Simulation summary

When AlBNAs (P-6m2) is calculated with PBE+D3(BJ), the calculated energy band gap is 0.56 eV. We ran PET-OMAD-S (machine-learned potential) on Pd4Si3Ge (R3) and found that its transverse elastic wave velocity in the polycrystal is 1.625 km/s and its Debye temperature from elastic wave velocities is 226.7 K.